Computed values

Within LDA on r2SCAN+rVV10 geometries, a slab model of the tetragonal Hf₀.₅Zr₀.₅O₂ (112) surface (P42/nmc, free-standing, 8 cation layers) (indices for lattice parameters 3.6, 3.6 and 5.2 Å, cation planes alternately Hf and Zr, ε_biaxial = -1.5%, pristine surfaces) (remark: not checked against measurements) is found to have a magnitude of the vacuum-level offset between the two faces of 0.00 eV.